Computed values

Within DFT (r2SCAN), Pd_W at the unstable stacking fault along the 1/2[11-1] slip path on (112) in W (Im-3m) (remark: not checked against measurements) is found to have a segregation energy at the site closest to the fault plane (negative = bound) of -1.317 eV. An O atom (neighbours Ga at 1.91 Å (which has 5 O), Zn at 1.99 Å (4 O), In at 2.17 Å (5 O), In at 2.30 Å (6 O)) in amorphous phase of In-Ga-Zn-O with 2:1:2 cation stoichiometry (quenched structure 3, no defects, broadening of 1 eV, energy axis shifted so the ZnO peak matches experiment) was studied in LAK with a full core hole on r²SCAN geometries (remark: not checked against measurements; a learned potential made the glass), where its O K-edge absorption intensity at the top of peak 1 of 2 (as a cross section) equals 1.16 Mb and its O K-edge XANES peak height (absolute cross section, 2nd of 2 peaks) equals 0.94 Mb. Within r²SCAN+rVV10, w-ZnO:Be with Be at 8.33% of cation sites (film orientation (0001), 0% biaxial strain, Zn44Be4O48 simulation cell, one quasi-random structure) (remark: not checked against measurements) is found to have an ε11^S (static, ⊥ c) of 8.62 and an ε∥(0) for E ∥ c at fixed strain of 9.44. Within RPBE on r²SCAN geometries, platinum on a molybdenum site at a coherent twin boundary (CTB) on (112) in Mo (Im-3m) (remark: not checked against measurements) is found to have a segregation energy at the site closest to the fault plane (negative = bound) of -0.547 eV and a ΔE_seg (most favorable site near the fault, negative = segregation favored) of -0.587 eV.